PBEsol ΔSCF on r²SCAN+rVV10 geometries gives an O atom (bonded to O and 3 Hf of the surface) of adsorbed atomic O on fluorinated monoclinic HfO2(-111), with 18.3 F per nm² (coverage 0.76 per nm²) (remark: its lab check passed, but had no case like this; the surface is metastable, as it has a lower form; a bond of the surface opens; less sure, as electrons probably drifted into a level that the hole pulls down) a core-level O 1s binding energy (from the vacuum level of the adsorbate-free surface, calibrated to one measured line) of 540.26 eV and a core-level O 1s binding-energy shift (relative to the substrate's own line) of 2.43 eV.